Simulation summary

At the r2SCAN+rVV10 level, Cu10Li12Te11 (C2) shows a shear modulus of 32 GPa and a Young's modulus of 81 GPa.

At the HSE06 level, post-aragonite SrCO3 (Pmmn) shows a theoretical least direct gap of 6.76 eV.

According to r2SCAN, BiSb2AsO6 (P-1) has a bulk modulus of 19 GPa.

According to a hydrogen-like model (on r2SCAN's band mass), F substituting for O in BeZnO2 (Pna21) (remark: a hydrogen-like estimate) has a dopant donor level below the conduction-band bottom, by HSE06 of 0.08 eV and a defect's deepest level by HSE06, from the nearer band edge of 0.08 eV.

According to the study of adsorption in HSE06 (starting from r2SCAN's structures), a (0001)-oriented surface of In2Nb3C2 (P-3m1) has an adsorption energy of CO by HSE06 of -0.04 eV.

At the r2SCAN level, Rh2Ni4FeMn (I4/mmm) shows an energy of formation of -0.15 eV per atom.

According to r2SCAN+rVV10, a (110)-oriented surface of magnesium chromate (C2/m) (treated as non-magnetic) has a surface energy of 0.47 J/m².

At the r2SCAN level, a (131)-oriented surface of Ir2ThAs (Cmcm) shows an adsorption energy of whole CH4 in r2SCAN of -0.28 eV.

According to r2SCAN+rVV10, a neutral missing O atom in GaFeCa2O6 (P21/c) has a change of the net moment by a vacancy of 0.00 μB.

At the r2SCAN+rVV10 level, CsRbAuTl2In4 (P4/nmm) shows a density of 7.45 g/cm³, an energy above competing phases of 25 meV/atom, a cohesive energy of 2.53 eV/atom and a states at Fermi level of 0.38 per eV per atom.

At the r2SCAN+U level, infinite-layer SrCuO2 (P4/mmm) shows a volume of 13.2 Å³ per atom.

According to r2SCAN+rVV10, a (021)-oriented surface of Sn15HgS16 (Cmc21) has a surface energy of 0.37 J/m².

At the RPBE level, the (30-1) surface of Hf2Zr2N5H (C2) shows an adsorption energy of N by RPBE of 0.68 eV.

At the PBEsol level, Re2Ta3 (I4/mmm) shows an energy of formation of -0.38 eV per atom.

At the r2SCAN level, Bi2MoWTi4 (P4/mmm) shows an energy of formation of -0.06 eV per atom.

At the r2SCAN+U+rVV10 level, Li2Ni4O5 (P-3m1) shows a theoretical least direct gap of 3.66 eV.

According to r2SCAN, NaLa7Bi7IO32 (P2) has a bulk modulus of 107 GPa.

At the r2SCAN level, HgCu7TeI7 (R3m) shows an energy of formation of -0.17 eV per atom.

At the r2SCAN+rVV10 level, PbSbTeSeI (R-3m) shows a barrier to sliding of 1.17 meV/Å² and a barrier to sliding, at the harder gap if there are two of 2.52 meV/Å².

At the r2SCAN level, In2NiMg (Cmcm) shows a bulk modulus of 77 GPa.

According to r2SCAN, cubic pyrochlore calcium pyroniobate has a bulk modulus of 155 GPa.

According to r2SCAN, Li2Zr7N10 (C2/m) has a theoretical band gap of 1.53 eV.

According to r2SCAN+rVV10, germanium dichloride (P-3m1) has an energy of formation of -0.87 eV per atom.

According to r2SCAN, AlMg2Sr2LiN4 (P1) has a Young's modulus of 165 GPa.

According to r2SCAN+rVV10, Ba19Se21 (P-1) has a volume of 36.1 Å³ per atom.

At the HSE06 level, VTaTi3O11 (P21/m) shows a theoretical band gap of 2.14 eV.

At the r2SCAN level, tetragonal tin monophosphide shows a density of 5.54 g/cm³, an energy above competing phases of 43 meV/atom, a cohesive energy of 3.32 eV/atom and a states at Fermi level of 0.24 per eV per atom. In the lab, it shows a density of 5.68 g/cm³ (GeP type, tetragonal, high-pressure phase quenched to ambient, powder X-ray diffraction).

According to HSE06, BiW2S4Cl3 (P312) has a theoretical band gap of 1.90 eV.

At the r2SCAN+rVV10 level, B2SO6 (R32) shows a theoretical least direct gap of 7.06 eV.

According to r2SCAN, a (01-18)-oriented surface of Gd5Ba2Sb3Te4 (R-3m) has a work function of 3.09 eV.

At the r2SCAN+rVV10 level, the (112) surface of Cd2SiAs2Br2 (I-42d) (remark: may be polar) shows a surface energy of 0.49 J/m².

According to r2SCAN, Sn6Fe4Mn2Zr (Cmmm) has a net moment of 0.00 μB per atom.